First-principles data

Sc₅MnRh₆ in Immm, No. 71 by DFT (r2SCAN) → manganese site moment 4.12 μ_B
Gd₃Co₂Ge₃ in Cmcm, No. 63 by DFT (r2SCAN) → cobalt site moment -1.53 μ_B
MnV₂S₆ in C2/m, No. 12 by r²SCAN+rVV10 → manganese site moment 2.99 μ_B, vanadium site moment 1.09 μ_B
AgRuSbO₆ in C2/c, No. 15 by DFT (r2SCAN) → silver site moment -0.36 μ_B, ruthenium site moment 1.38 μ_B